{"formula": "amorphous SiO2 with 4.1 OH/nm²", "case": "band of the antisymmetric Si-Cl stretch of Cl bonded to Si (one mode per cell) at the reacting site before the step O-H* + O-Si(nPr)Cl2* → (O)2Si(nPr)Cl* + HCl (earlier: Si(nPr)Cl3 binds at O-H and loses Cl as HCl), slab model with a cell area of 1.5 nm²", "xc": "DFT (PBEsol)", "remark": "not checked against measurements; one small patch, and a learned potential made the glass", "infrared band strength per cell for out-of-plane polarisation [km/mol]": 6.1}